[DFT (r2SCAN)] rhombohedral SnCN₂ (space group R3̄m), lattice fixed to that of ZnCN₂: theoretical band gap Eg = 0.00 eV